Co(0001) (clean surface), ordered monolayer of the carboxylic acid C12H24O2 (R-COOH → RCOO* + ½ H2, R = undecyl), grafting density 3.81 molecules/nm², 1 per simulation cell by rev-vdW-DF2 (remark: this kind of calculation missed its lab check; such tilts were far too large) => angle between the chain axis and the surface normal 48 deg
Cu(111) (clean surface), ordered monolayer of the carboxylic acid C12H25NO2 (R-COOH → RCOO* + ½ H2, R = 11-aminoundecyl), grafting density 3.64 molecules/nm², 1 per simulation cell by rev-vdW-DF2 (remark: this kind of calculation missed its lab check; such tilts were far too large) => angle between the chain axis and the surface normal 48 deg
clean (001) surface of monoclinic HfO₂, ordered monolayer of the sulfonic acid C4H10O3S (R-SO3H → RSO3* + H*, R = butyl, H* on a surface anion), grafting density 3.79 molecules/nm², 1 per simulation cell by rev-vdW-DF2 (remark: this kind of calculation missed its lab check; such tilts were far too large) => angle between the chain axis and the surface normal 40 deg